Calculated properties

Crystal	Symmetry	Theory	Energy of formation [eV/atom]
RbScS2	R-3m	r2SCAN+rVV10	-2.02
PbS3	Aea2	r2SCAN+rVV10	-0.27
Sc5Ge2Sb2	Cmce	r2SCAN	-1.03
Sr5Si2N6	C2/c	r2SCAN	-1.20
ZnGa2SnP4	I-42m	r2SCAN	-0.39
MgZn4Se5	P3m1	r2SCAN+rVV10	-0.94
WFe15P64	P1	r2SCAN	-0.30
La2ZnNiO6	R-3	r2SCAN+U	-2.55
CrB-type ScSi	-	revTPSS	-0.94
InSiS3	P-31m	r2SCAN	-0.73
ZrNi2ZnAl4	I4/mmm	r2SCAN	-0.57
SrSbO3	P21/c	HSE06	-2.01
HfTa3Co2	Fmm2	r2SCAN	-0.16
Sr7Mg16RhP16	Cm	PBEsol	-0.85
BaSi2-type SrGe2	-	r2SCAN+rVV10	-0.57
Ca3Os4Si4	I-43m	r2SCAN	-0.54
BiNbO4	P-1	r2SCAN	-2.30
TlCa2Pb2Te5	I4/mmm	r2SCAN	-1.00
Sc3Ni6Sn5	Immm	r2SCAN	-0.45
Sr2Mg12Pd7	P-6	r2SCAN+rVV10	-0.48
La17Sc6SbO36	P1	PBEsol	-3.40
MgSb4Te7	P-3m1	r2SCAN	-0.27
TaNi2Te2	Pnma	r2SCAN+rVV10	-0.39
SrZn4	Cmcm	r2SCAN	-0.24